crystal	symmetry	functional	result
FeInIrS$_5$	P2/m, monoclinic	r2SCAN+rVV10	ρ$_{calc}$ 5.64 g/cm³; ΔE vs. competing phases 67 meV per atom; cohesive energy per atom 4.37 eV/atom
Cu$_3$ZnFe$_8$O$_{16}$	P1, triclinic	r2SCAN+U	mean atomic volume 11 Å3/atom